Computed values

At the r2SCAN+rVV10 level, LaY$_3$Se$_6$ in P2$_1$/m shows a lattice thermal conductivity along a at 300 K by the Boltzmann equation in r2SCAN of 1.87 W/(m K), a lattice thermal conductivity along b at 300 K by the Boltzmann equation in r2SCAN of 3.50 W/(m K), a lattice thermal conductivity along c at 300 K by the Boltzmann equation in r2SCAN of 2.35 W/(m K), a free path beyond which half of the heat is carried at 300 K by the Boltzmann equation in r2SCAN of 22.2 nm, a mean lattice thermal conductivity with one isotope of each element at 300 K by the Boltzmann equation in r2SCAN of 2.61 W/(m K) and a share of the heat-carrying phonons' scattering that is by four-phonon collisions at 300 K by the Boltzmann equation in r2SCAN of 4.8 %.
At the DFT (PBEsol) level, LaCoSb$_2$ in P4/nmm shows an energy of formation of -0.7 eV per atom.